Computed values

Within transition-state theory on RPBE//r2SCAN+rVV10, the reaction O-H* + SiH3(NSi2H6) → O-SiH3* + disilazane (first ligand exchange) on amorphous SiO2 with 4.1 OH per nm² (1.45 nm² cell) (remark: r2SCAN+rVV10 missed its lab check on barriers; one patch of a glass that a learned potential made) is found to have a log rate (base 10, s⁻¹ per free site) with the gas at 1 Torr as the initial state, at 100 °C of -12.2, a log rate (base 10, s⁻¹ per free site) with the gas at 1 Torr as the initial state, at 200 °C of -9.8, a log rate (base 10, s⁻¹ per free site) with the gas at 1 Torr as the initial state, at 300 °C of -8.2 and a log rate (base 10, s⁻¹ per free site) with the gas at 1 Torr as the initial state, at 400 °C of -7.1.

The reaction SnH4(g) → SnH3* + H* (dissociative adsorption) at the two atoms of one dimer (bare Si and bare Si) on 2×1 reconstruction of the clean Si(001) surface (A = 2.36 nm² per surface cell) was studied in transition-state theory on RPBE//r2SCAN+rVV10 (remark: r2SCAN+rVV10 missed its lab check on barriers; a barrierless path may exist), where its log rate (base 10, s⁻¹ per free site) with the gas at 1 Torr as the initial state, at 1000 °C equals 2.7.